Task: estimate the r²SCAN result for Zn7Ru9Sb8 in Fm-3m.
Answer: enthalpy of formation -0.22 eV atom⁻¹

Q: What does vdW-DF-cx give for Cd_Au in AlAu2Hf3 in Fd-3m (1 out of 8) (remark: doubtful: it includes the strain energy of another functional's geometry)?
A: The substitution energy is 1.31 eV.

Task: estimate the HSE result for an atomically thin sheet of NiMnS4 in C2/m (layer number N = 1).
Answer: valence band maximum below the vacuum level 5.99 eV

Q: What does rVV10 give for NbHf2Se2Te4 in P3m1?
A: The density of states within about 0.4 eV of the Fermi energy is 0.389 states/eV per atom.

Q: What does r²SCAN give for an Au4Pt(101) slab in I4/m (film 10.3 angstroms in thickness)?
A: The density of states within about 0.2 eV of the Fermi energy is 0.308 states/eV per atom.

Task: estimate the HSEsol result for an Ag2Au4Pd5(010) slab in P-1 (film 14.5 angstroms in thickness) (remark: doubtful: it includes the strain energy of another functional's geometry).
Answer: surface energy σ 1.53 J/m²

Q: What does r2SCAN+rVV10 give for the (0001) surface of Ba3CrN3 in P63/m (10.8 Å film)?
A: The CBM depth below vacuum is 1.98 eV.

Q: What does HSE give for a (001) film of NiAu2 (about 13 Å thick)?
A: The density of states within about 0.2 eV of the Fermi energy is 0.263 states/eV per atom, the spin polarisation near the Fermi level is -5.51 % and the maximum spin magnetic moment on a single atom is 0.996 μ_B.

Task: estimate the r²SCAN result for Ga_Fe in cubic FeBaO3 in Pm-3m (1 out of 7).
Answer: length of lattice vector a 3.954 Å, average distance from the impurity site to the 6 nearest atoms 2.044 Å and ΔV/V (per-atom volumes) 1.095 %

Q: What does r²SCAN give for N_i⁰ in In4CuPd in I422 (24-atom cell, chemical potentials of the pure elements)?
A: The formation energy E_f is 0.98 eV.

Task: estimate the optB88-vdW result for a thin film exposing the (10-10) face of Zn3RhCa2 (thickness t ≈ 9 Å (ordered-cell indices), Y substitution at the outermost Ca sites).
Answer: density of states within about 0.2 eV of the Fermi energy 0.698 states/eV per atom

Q: What does AM05 give for Zr5Te4 in I4/m?
A: The density of states within about 0.4 eV of the Fermi energy is 0.682 states/eV per atom.

Q: What does HSE give for v_S⁰ (site 3 of 3) in Cd8S3Se5 in P3m1 (48-atom cell, chemical potentials of the pure elements)?
A: The formation energy E_f is 3.14 eV.

Q: What does mTASK give for the (111) surface of Mg6Bi2N in Fm-3m (5.2 Å film)?
A: The workfunction is 3.39 eV.

Q: What does PET-OMat-S (machine-learned potential) give for ZnCuSr in P-62m?
A: The mean atomic volume is 22.7 Å3/atom.

Q: What does r²SCAN give for AlCu4La in Cmmm?
A: The calculated band gap is 0.00 eV.

Task: estimate the HSE result for the (10-10) surface of Ca2VIr3 in P63/mmc (14.2 Å film).
Answer: workfunction 3.10 eV

Task: estimate the HSE result for K_Cs in Cs2SbOF5 in I4mm (1 out of 8).
Answer: length of lattice vector a 6.354 Å, c-axis lattice parameter 10.06 Å, average distance from the impurity site to the 12 nearest atoms 3.272 Å and ΔV/V (per-atom volumes) -1.405 %

Q: What does GGA-PBEsol give for Ru_Fe (site 3 of 3) in Al2Fe3W2 in R3m (1 out of 12)?
A: The substitution energy is 0.11 eV.

Q: What does GGA-PBEsol give for MnCs2Cl4Br2 in I4/mmm?
A: The maximum spin magnetic moment on a single atom is 2.876 μ_B, the MAE per atom (> 0 for easy axis) is -0.057 meV atom⁻¹, the magnetocrystalline anisotropy energy density (positive for an easy axis) is -0.304 MJ/m³ and the orbital contribution to the magnetic moment of the most magnetic element is -0.006 μ_B.

Q: What does HSEsol give for AlY6Sb2 in P-62m?
A: The density of states within about 0.2 eV of the Fermi energy is 0.841 states/eV per atom.

Q: What does r²SCAN give for an AlFe(001) slab in Imma (film 4.1 angstroms in thickness)?
A: The ⟨dNN⟩ is 2.461 Å, the vertical distance between the film's topmost and bottommost nuclei is 2.245 Å and the minimum interatomic distance is 2.365 Å.

Task: estimate the WC result for a thin film exposing the (001) face of MnSnAgTe3 (thickness t ≈ 9 Å (ordered-cell indices), S substitution at the outermost Te sites).
Answer: maximum spin magnetic moment on a single atom 3.795 μ_B

Q: What does rigid-ion Morse (force field) give for the (110) surface of SrSnO3 in Cmcm (9.2 Å film)?
A: The surface energy σ is 1.53 J/m².